1. Zr₆AuSn₂ (No. 157): rev-vdW-DF2 density of states within about 0.4 eV of the Fermi energy 1.013 states/eV per atom
2. ordered Cd₀.₆Hg₀.₄Se₀.₂Te₀.₈ (No. 160), (112̄0) facet, 6.8 Å film: BEEF-vdW CBM depth below vacuum 4.29 eV
3. ordered LiBaP₀.₅Sb₀.₅ (No. 187), (112̄0) facet, 7.0 Å film: HSE06 computed Eg^dir 1.012 eV
4. NbVO₅ (No. 62), Ru_Nb center, 1 in 4: PBEsol (remark: doubtful: the moment doesn't fit the electron count, so bands are partly filled on this k-mesh) M_tot per cell 2.5 μ_B, largest atomic spin magnetic moment 1.155 μ_B
5. CaPb₂O₂Cl₂, Sb_Pb center in a sheet, 1 in 10: LDA M_tot per cell 1 μ_B, largest atomic spin magnetic moment 0.732 μ_B
6. LaYGa₂ (No. 123), neutral Y_Ga center, 32-atom cell: r²SCAN+SOC density of states within about 0.4 eV of the Fermi energy 0.664 states/eV per atom
7. BaH₂TeO₂F₄ (No. 31): PBEsol polycrystalline shear modulus in the Voigt-Reuss-Hill approximation 18.39 GPa, aggregate Young's modulus Y (VRH) 48.05 GPa, Hill-averaged Poisson ratio 0.306, isotropic aggregate VP 3.748 km s⁻¹, vt (polycrystal) 1.980 km s⁻¹
8. dihafnium silicide (No. 189): HSE06 volume per atom 19.0 A^3/atom
9. RhAsTe, (001) surface slab, about 12 Å thick, with Bi for the outermost As: r2SCAN E_vac − E_VBM 4.56 eV
10. schreibersite (Fe₂NiP), (110) facet, 12.5 Å film: r2SCAN γ_surf 1.36 J/m²
11. Ti₄InSnC₂ (No. 187), (112̄0) facet, 7.8 Å film: HSE12s computed band-gap energy 0.00 eV
12. ordered CdS₀.₂₅Se₀.₇₅ (No. 12), (010) facet, 7.9 Å film: HSE06 E_vac − E_VBM 5.55 eV
13. CsYIn₂Cl₆ (No. 146), neutral Vac_In center (site 1 of 2), 30-atom cell: r2SCAN M_tot per cell 1.001 μ_B, largest atomic spin magnetic moment 0.397 μ_B
14. Pt4Cu3Sn (I4/mmm), neutral Cu vacancy (next to 4 Cu and 8 Pt), 32-atom cell, from the pure elements: PBEsol E_form 1.42 eV
15. HfZrTaSe₆ (No. 8): r²SCAN+D3(BJ) average nearest-neighbor distance around Se (CN = 3) 2.648 Å
16. Ca₂RuIrSn₄ (No. 38), Fe_Ir center, 1 in 4: r²SCAN+rVV10 density of states within about 0.4 eV of the Fermi energy 0.439 states/eV per atom, spin polarisation near the Fermi level -3.41 %, M_tot per cell 2.344 μ_B, largest atomic spin magnetic moment 2.631 μ_B